First-principles data

We ran PBE0-D3(BJ)//ωB97X-D3(BJ) on the precursor complex in the gas-phase ligand metathesis of CuCl with GeH$_4$ giving CuH and GeH$_3$Cl (singlet state) (remark: not checked against measurements) and found that its ΔH(298 K) relative to separated reactants is -95.2 kJ mol⁻¹.

When the reactant complex of the gas-phase ligand exchange Ta(CH3)3Cl2 + AlCl3 → Ta(CH3)2Cl3 + Al(CH3)Cl2 (singlet) is calculated with r²SCAN-D4//ωB97X-D3(BJ) (remark: not checked against measurements), the ΔH(298 K) relative to separated reactants is -65.6 kJ mol⁻¹.

When the reactant complex of the gas-phase abstraction AlH(CH3)2 + F → Al(CH3)2 + HF (doublet) is calculated with ωB97M-V//ωB97X-D3(BJ) (remark: not checked against measurements), the ΔH(298 K) relative to separated reactants is -344.0 kJ mol⁻¹.

We ran ωB97M-V//ωB97X-D3(BJ) on the product complex of the gas-phase ligand exchange Cu(acac)2 + Si2H6 → CuH(acac) + CH3C(O)CHC(CH3)OSiH2SiH3 (doublet; acac: acetylacetonate) (remark: not checked against measurements) and found that its ΔH(298 K) relative to separated reactants is 50.1 kJ mol⁻¹.

We ran PBE0-D3(BJ)//ωB97X-D3(BJ) on the reactant complex of the gas-phase addition WO2Cl2 + SiCl(CH3)3 → WO(Si(CH3)3(O))Cl3 (singlet) (remark: not checked against measurements) and found that its ΔH(298 K) relative to separated reactants is -20.7 kJ mol⁻¹.

We ran PBE0-D3(BJ)//ωB97X-D3(BJ) on the gas-phase Zr(CH$_3$)Cl$_3$ + Al(CH$_3$)$_3$ ligand-exchange product complex before dissociation into Zr(CH$_3$)$_2$Cl$_2$ and Al(CH$_3$)$_2$Cl (singlet state) (remark: not checked against measurements) and found that its ΔH(298 K) relative to separated reactants is -63.5 kJ mol⁻¹.

When the prereaction complex for the insertion TaI$_5$(g) + SiHCl(g) → Ta(SiHClI)I$_4$(g) (singlet state) is calculated with PBE0-D3(BJ)//ωB97X-D3(BJ) (remark: not checked against measurements), the ΔH(298 K) relative to separated reactants is -132.9 kJ mol⁻¹.

When the reactant complex of the gas-phase protolysis Ti(CH3CH(CH3)O)4 + HCOOH → Ti(CH3CH(CH3)O)3(HCOO) + CH3CH(CH3)OH (singlet) is calculated with PW6B95-D3(BJ)//ωB97X-D3(BJ) (remark: not checked against measurements), the ΔH(298 K) relative to separated reactants is -57.3 kJ mol⁻¹.

When the product complex of the gas-phase reaction MoH2Cp2 + SiH(NH2)3 → MoH3Cp + Si(NH2)3(cyclo[CHCHCHCHCH]) (singlet; second reactant: a molecular model of a hydride on nitride; surface modeled: silicon nitride) is calculated with PBE0-D3(BJ)//ωB97X-D3(BJ) (remark: not checked against measurements), the ΔH(298 K) relative to separated reactants is 53.0 kJ mol⁻¹.

We ran ωB97M-V//ωB97X-D3(BJ) on an intermediate of the proton-transfer (protolysis) reaction SiH$_2$INH$_2$ + NH$_3$ → SiH$_2$(NH$_2$)$_2$ + HI in the gas phase (2S + 1 = 1, sole reacting bonds: old H-N, new Si-N) (remark: not checked against measurements) and found that its ΔH(298 K) relative to separated reactants is -1.3 kJ mol⁻¹.

When the pre-reaction complex of the gas-phase protolysis In(NH$_2$)$_2$F + NH$_3$ → In(NH$_2$)$_3$ + HF (singlet state) is calculated with r²SCAN-D4//ωB97X-D3(BJ) (remark: not checked against measurements), the ΔH(298 K) relative to separated reactants is -90.9 kJ mol⁻¹.

When the reactant complex of the gas-phase abstraction Nb(CH3O)5 + NH2 → Nb(CH3O)4(HCHO) + NH3 (doublet) is calculated with ωB97M-V//ωB97X-D3(BJ) (remark: not checked against measurements), the ΔH(298 K) relative to separated reactants is -43.4 kJ mol⁻¹.